compound, space group, system, functional, remark, result
"In-substituted SrTiO3 perovskite (2 In replacing Ti, 1 O vacancy, 4-f.u. cell)", -, "lowest arrangement found, stress-free, space group Cm, pseudocubic axes a ≤ b ≤ c", PBEsol, the same calculation in r2SCAN+rVV10 missed its lab check; omits the quantum motion that keeps real SrTiO3 non-polar, soft TO mode frequency for E ∥ a 40 cm⁻¹; soft-mode frequency along the b axis 57 cm⁻¹; soft-mode frequency ω_s in the c direction 172 cm⁻¹; soft-mode fraction of the ionic dielectric constant along a 0.53; relative contribution of the soft mode to the lattice dielectric constant along b 0.28; relative contribution of the soft mode to the lattice dielectric constant along c 0.17
polar orthorhombic (Pca21) ZrO2 with uncompensated vacancies on 1.56% of the O sites, -, "stress-free, Zr32O63 cell", HSE06, not checked against measurements, calculated band-gap energy (counting any defect levels) 2.30 eV
the reaction cyclo[C(CH2CH3)(SiCl)CHCHCHCH]* → (EtCp)* + SiCl* on Si-terminated NiSi2(111), -, -, optB88-vdW//rev-vdW-DF2, "the same calculation in rev-vdW-DF2 missed its lab check; no saddle, as the path falls straight to the products", E_max(proposed path) − E(adsorbed reactant) 0.34 eV
O3(ads) on surface-fluorinated wurtzite-structure ZnO(10-10) with 11.9 F per 100 Å², -, "coverage 0.75 per nm², intact", r2SCAN+rVV10, "the surface is metastable, as it has a lower form", "min. d(O–Zn), adsorbate O to surface Zn 2.41 Å; largest change in O–O bond distance upon adsorption 0.023 Å"
ZnGaInO4, No. 10, "oxygen-site nitrogen, Ga and Zn ordered in rows, charge 0, spin 1/2, on the O site with 2 Ga and 2 Zn at a mean 2.03 Å, about Cs symmetry, nucleus: O with 1 Ga at 1.95 Å and 3 In at 2.20 to 2.22 Å, 2.83 Å from the atom with the most spin, mean of 2 alike", PBEsol on HSE06 geometries, -, ¹⁷O A_iso -4.14 MHz; A_dip(¹⁷O) (A∥ = A_iso + 2A_dip) -4.87 MHz; ¹⁷O quadrupolar coupling constant C_Q -1.36 MHz; atomic spin population (Voronoi partitioning) 0.028 electrons
hydrolytic cleavage of the silicon–germanium bond of the SiGe model compound Si(GeH3)2(OH)-GeH3 by H2O in an aqueous medium, -, "3 further explicit waters, in pure water, an alternative to the lowest path found, direct path with no adduct", PBE0-D3(BJ)/SMD//B3LYP-D4, this method missed its lab check; ωB97M-V's barriers for Ge and SiGe are far above those from measured etch rates, "effective activation Gibbs energy at 25 °C (maximum rise above the lowest preceding minimum, reactants included) 91.6 kJ/mol"
krypton–bismuth neutral-atom pair in isolation, -, lowest electronic state found, scalar-relativistic r2SCAN, -, HOMO eigenvalue at an interatomic distance of 3.75 Å -5.39 eV
ScCuSi, Pnma, "r2SCAN structure, axes b < a < c", LAK + Boltzmann transport with a constant mean free path, the same calculation in r2SCAN missed its lab check, apparent carrier concentration from the magnitude of the mean Hall coefficient at 295 K 1.06 ×10²² cm⁻³; ratio of Hall mobility to mean free path (in nm) at 295 K 1.64 cm² V⁻¹ s⁻¹